First-principles data

formula & space group & method & remark & result \\
\hline
WTi₂C₃ & Cm, #8 & PET-MAD-S 1.6 (machine-learned potential) & - & volume 10.5 Å³ per atom \\
Li₂RbPSeS₃ & Cm, #8 & HSE06 & doubtful: it includes the strain energy of another functional's geometry & energy of mixing ΔE_mix (reference states: Li₂RbPS₄ and Li₂RbPSe₄, both in space group I4̄2m) 2.623 meV/atom \\